First-principles data

Boltzmann equation in r²SCAN+U, with O's mass set to 162 gives VO (Pmmn) (temperature: 300, mass of: O, mass: 162.0) (remark: without scattering by spins) an average lattice thermal conductivity at 300 K (BTE, r2SCAN+U) with the atomic mass of one element changed of 27.86 W/(m K), a maximum directional κ_lat at T = 300 K from the phonon BTE with r²SCAN+U force constants and an artificial mass for one element of 30.21 W/(m K), a κ_lat along the lowest-conductivity axis (T = 300 K, BTE, r²SCAN+U, mass of one atomic species changed) of 25.16 W/(m K), a max/min anisotropy of κ_lat at 300 K from the r2SCAN+U phonon BTE with mass substitution on one element of 1.20, an isotopically pure κ_lat at 300 K (orientational average, phonon BTE, r²SCAN+U, mass substitution on one element) of 27.99 W/(m K) and a κ_lat(300 K) along the a axis from the BTE with r2SCAN+U force constants and mass substitution on one element of 30.21 W/(m K).
r²SCAN with the coupling to phonons gives Zn₂La₄O (I4/mmm) a linear specific heat coefficient γel (r2SCAN, incl. any SOC correction) of 8.68 mJ/(mol K²).
DFT-r2SCAN predicts that Ni9SiSb2 (P4/mmm) has a volumetric mass density of 9.34 g/cc, a decomposition energy (negative if stable) of 40 meV per atom, an E_coh per atom of 4.49 eV atom⁻¹ and an electronic density of states at the Fermi level N(EF) of 0.64 per eV per atom.
DFT-PBEsol predicts that BaHfB₂O₆ (R3̄c) has a volumetric mass density of 5.59 g/cc and a decomposition energy (negative if stable) of -2 meV per atom.